Calculations on the gas-phase reaction MoHCp(CO)3 → MoCp(CO)3 + H with a collision-limit estimate on CCSD(T)//PBE0-D3(BJ) with Lindemann falloff (remark: not checked against measurements) yield a log10 of the upper-bound first-order rate constant (s⁻¹) at 300 °C under 100 Pa of N2 of -9.9.

Calculations on the gas-phase reaction NiI2 → NiI + I with a collision-limit estimate on PBE0-D3(BJ) with Lindemann falloff (remark: not checked against measurements; spin-orbit coupling is treated only roughly) yield a log10 of the upper-bound first-order rate constant (s⁻¹) at 300 °C under 100 Pa of N2 of -11.0.

With a collision-limit estimate on CCSD(T)//PBE0-D3(BJ) with Lindemann falloff, we obtain for the gas-phase reaction AlHCl2 → AlCl2 + H (remark: not checked against measurements) a log10 of the upper-bound first-order rate constant (s⁻¹) at 300 °C under 100 Pa of N2 of -19.3.

With a collision-limit estimate on ωB97M-V//PBE0-D3(BJ) with Lindemann falloff, we obtain for the gas-phase reaction Ti(CH3CH(CH3)O)4 → Ti(CH3CH(CH3)O)3(CH3CHO) + CH3 (remark: not checked against measurements) a log10 of the upper-bound first-order rate constant (s⁻¹) at 300 °C under 100 Pa of N2 of -11.8.

With a collision-limit estimate on PBE0-D3(BJ) with Lindemann falloff, we obtain for the gas-phase reaction Zr(CH3)2Cp2 → Zr(CH3)2Cp + Cp (remark: not checked against measurements) a log10 of the upper-bound first-order rate constant (s⁻¹) at 300 °C under 100 Pa of N2 of -15.8.

With a collision-limit estimate on CCSD(T)//PBE0-D3(BJ) with Lindemann falloff, we obtain for the gas-phase reaction cyclo[C(CHCH2)CHCHCHCHCH] → cyclo[C(CHCH)CHCHCHCHCH] + H (remark: not checked against measurements) a log10 of the upper-bound first-order rate constant (s⁻¹) at 300 °C under 100 Pa of N2 of -25.3.

With a collision-limit estimate on ωB97M-V//PBE0-D3(BJ) with Lindemann falloff, we obtain for the gas-phase reaction Ir(CH2CHCH2)(CO)3 → Ir(CO)3 + CH2CHCH2 (remark: not checked against measurements) a log10 of the upper-bound first-order rate constant (s⁻¹) at 300 °C under 100 Pa of N2 of -4.8.

Calculations on the gas-phase reaction SiBrCl3 → SiCl3 + Br with a collision-limit estimate on ωB97M(2)//PBE0-D3(BJ) with Lindemann falloff (remark: not checked against measurements) yield a log10 of the upper-bound first-order rate constant (s⁻¹) at 300 °C under 100 Pa of N2 of -18.8.

With a collision-limit estimate on r2SCAN-D4//PBE0-D3(BJ) with Lindemann falloff, we obtain for the gas-phase reaction Ti(N(CH3)2)3Cp → Ti(N(CH3)2)2Cp + N(CH3)2 (remark: not checked against measurements) a log10 of the upper-bound first-order rate constant (s⁻¹) at 300 °C under 100 Pa of N2 of -4.4.

With transition-state theory on r2SCAN-D4//PBE0-D3(BJ) with Lindemann falloff, we obtain for the gas-phase reaction SiH3N(C(CH3)(NCH(CH3)2))(CH(CH3)2) → HiPr-amd + SiH2 (HiPr-amd: N,N'-diisopropylacetamidine) (remark: the same calculation in ωB97M-V missed its lab check on main-group rates; the saddle lies below the separated products) a log10 of the upper-bound first-order rate constant (s⁻¹) at 300 °C under 100 Pa of N2 of -6.8.

With a collision-limit estimate on ωB97M-V//PBE0-D3(BJ) with Lindemann falloff, we obtain for the gas-phase reaction RuCl4 → RuCl3 + Cl (remark: not checked against measurements; a ground state's spin is unsure; the products need a change of spin) a log10 of the upper-bound first-order rate constant (s⁻¹) at 300 °C under 100 Pa of N2 of -6.2.

Calculations on the gas-phase reaction AlH2(CH3CH(CH3)O) → AlH(CH3CH(CH3)O) + H with a collision-limit estimate on r2SCAN-D4//PBE0-D3(BJ) with Lindemann falloff (remark: not checked against measurements) yield a log10 of the upper-bound first-order rate constant (s⁻¹) at 300 °C under 100 Pa of N2 of -13.9.

Calculations on the gas-phase reaction AlH(CH3)I → Al(CH3)I + H with a collision-limit estimate on ωB97M(2)//PBE0-D3(BJ) with Lindemann falloff (remark: not checked against measurements) yield a log10 of the upper-bound first-order rate constant (s⁻¹) at 300 °C under 100 Pa of N2 of -15.6.

With a collision-limit estimate on ωB97M-V//PBE0-D3(BJ) with Lindemann falloff, we obtain for the gas-phase reaction Ir(EtCp)(cod) → Ir(EtCp) + cod (cod: 1,5-cyclooctadiene) (remark: not checked against measurements; the products need a change of spin) a log10 of the upper-bound first-order rate constant (s⁻¹) at 300 °C under 100 Pa of N2 of -22.2.

With a collision-limit estimate on r2SCAN-D4//PBE0-D3(BJ) with Lindemann falloff, we obtain for the gas-phase reaction CH3CH(CH3)NCH2 → CH3CHNCH2 + CH3 (remark: not checked against measurements) a log10 of the upper-bound first-order rate constant (s⁻¹) at 300 °C under 100 Pa of N2 of -5.2.

With a collision-limit estimate on PBE0-D3(BJ) with Lindemann falloff, we obtain for the gas-phase reaction Rh(C2H4)2Cp → Rh(C2H4)Cp + C2H4 (remark: not checked against measurements) a log10 of the upper-bound first-order rate constant (s⁻¹) at 300 °C under 100 Pa of N2 of 2.6.

With a collision-limit estimate on PBE0-D3(BJ) with Lindemann falloff, we obtain for the gas-phase reaction CH3C(O)CHCCH2 → CH2CCHCO + CH3 (remark: not checked against measurements) a log10 of the upper-bound first-order rate constant (s⁻¹) at 300 °C under 100 Pa of N2 of -13.5.

With a collision-limit estimate on ωB97M(2)//PBE0-D3(BJ) with Lindemann falloff, we obtain for the gas-phase reaction SiI4 → SiI3 + I (remark: not checked against measurements) a log10 of the upper-bound first-order rate constant (s⁻¹) at 300 °C under 100 Pa of N2 of -9.4.

Calculations on the gas-phase reaction CH3C(O)CHCO → CH3C(CH)O + CO with a collision-limit estimate on CCSD(T)//PBE0-D3(BJ) with Lindemann falloff (remark: not checked against measurements; a ground state's spin is unsure; the products need a change of spin) yield a log10 of the upper-bound first-order rate constant (s⁻¹) at 300 °C under 100 Pa of N2 of -9.5.

Calculations on the gas-phase reaction AlClF2 → AlClF + F with a collision-limit estimate on ωB97M(2)//PBE0-D3(BJ) with Lindemann falloff (remark: not checked against measurements) yield a log10 of the upper-bound first-order rate constant (s⁻¹) at 300 °C under 100 Pa of N2 of -43.4.

Calculations on the gas-phase reaction ZrCp2Cl2 → ZrCpCl2 + Cp with a collision-limit estimate on ωB97M-V//PBE0-D3(BJ) with Lindemann falloff (remark: not checked against measurements) yield a log10 of the upper-bound first-order rate constant (s⁻¹) at 300 °C under 100 Pa of N2 of -12.6.

With a collision-limit estimate on ωB97M-V//PBE0-D3(BJ) with Lindemann falloff, we obtain for the gas-phase reaction Ru(C2H5)Cp(CO)2 → RuCp(CO)2 + C2H5 (remark: not checked against measurements) a log10 of the upper-bound first-order rate constant (s⁻¹) at 300 °C under 100 Pa of N2 of 0.3.

Calculations on the gas-phase reaction CH2CHC(O)CHCHCCH → CHCCHCHCO + CH2CH with a collision-limit estimate on PBE0-D3(BJ) with Lindemann falloff (remark: not checked against measurements) yield a log10 of the upper-bound first-order rate constant (s⁻¹) at 300 °C under 100 Pa of N2 of -11.6.

Calculations on the gas-phase reaction SiH3OCH(CH3)2 → SiH3OCHCH3 + CH3 with a collision-limit estimate on ωB97M-V//PBE0-D3(BJ) with Lindemann falloff (remark: not checked against measurements) yield a log10 of the upper-bound first-order rate constant (s⁻¹) at 300 °C under 100 Pa of N2 of -13.8.

With a collision-limit estimate on CCSD(T)//PBE0-D3(BJ) with Lindemann falloff, we obtain for the gas-phase reaction MoI3 → MoI2 + I (remark: not checked against measurements) a log10 of the upper-bound first-order rate constant (s⁻¹) at 300 °C under 100 Pa of N2 of -9.9.

With a collision-limit estimate on r2SCAN-D4//PBE0-D3(BJ) with Lindemann falloff, we obtain for the gas-phase reaction Hf(CH3O)(MeCp)2(CH3) → Hf(MeCp)2(CH3) + CH3O (remark: not checked against measurements) a log10 of the upper-bound first-order rate constant (s⁻¹) at 300 °C under 100 Pa of N2 of -19.3.

With a collision-limit estimate on ωB97M-V//PBE0-D3(BJ) with Lindemann falloff, we obtain for the gas-phase reaction CH3CH(CH3)NCHCHNH → CH3CHNCHCHNH + CH3 (remark: not checked against measurements) a log10 of the upper-bound first-order rate constant (s⁻¹) at 300 °C under 100 Pa of N2 of -8.1.

Calculations on the gas-phase reaction SiCl3OCH3 → SiCl3O + CH3 with a collision-limit estimate on r2SCAN-D4//PBE0-D3(BJ) with Lindemann falloff (remark: not checked against measurements) yield a log10 of the upper-bound first-order rate constant (s⁻¹) at 300 °C under 100 Pa of N2 of -15.6.

Calculations on the gas-phase reaction Al(CH3)2Br → Al(CH3)2 + Br with a collision-limit estimate on PBE0-D3(BJ) with Lindemann falloff (remark: not checked against measurements) yield a log10 of the upper-bound first-order rate constant (s⁻¹) at 300 °C under 100 Pa of N2 of -23.2.

With transition-state theory on ωB97M-V//PBE0-D3(BJ) with Lindemann falloff, we obtain for the gas-phase reaction Ni(EtCp)2 → Ni(EtCp)(CH3) + cyclo[C(CH2)CHCHCHCH] (remark: this method missed its lab check on main-group rates; a bond opens before this saddle, over an unknown barrier) a log10 of the upper-bound first-order rate constant (s⁻¹) at 300 °C under 100 Pa of N2 of -12.5.

Calculations on the gas-phase reaction cyclo[CH2CH2CH2CH2CHCH] → cyclo[CH2CH2CHCH2CHCH] + H with a collision-limit estimate on CCSD(T)//PBE0-D3(BJ) with Lindemann falloff (remark: not checked against measurements) yield a log10 of the upper-bound first-order rate constant (s⁻¹) at 300 °C under 100 Pa of N2 of -20.0.

With a collision-limit estimate on PBE0-D3(BJ) with Lindemann falloff, we obtain for the gas-phase reaction ZrCl3 → ZrCl2 + Cl (remark: not checked against measurements; a ground state's spin is unsure) a log10 of the upper-bound first-order rate constant (s⁻¹) at 300 °C under 100 Pa of N2 of -31.9.